- CH₃F* on Al-terminated NiAl(100): detailed balance with unit sticking on rev-vdW-DF2 (remark: this method missed its lab check on binding energies) log10 of the rate constant for desorption in s⁻¹ at 200 °C 11.2, log10 of the rate constant for desorption in s⁻¹ at 300 °C 11.7, log10 of the rate constant for desorption in s⁻¹ at 400 °C 12.1